Computed values

a-InGaZnO4 (cooling rate 3 K/ps), O atom (bonded to 2 Ga and 1 Zn; 2.52 Å from the defect) at an O vacancy (charge 0; the missing O was bonded to 3 Ga; nearest metals Ga at 1.7 Å, Ga at 1.9 Å, Ga at 2.4 Å, Ga at 2.8 Å and Zn at 3.3 Å); HSE06 on r²SCAN geometries (remark: such values missed their lab check; a learned potential made the glass); ¹⁷O quadrupole coupling constant (C_Q) 4.88 MHz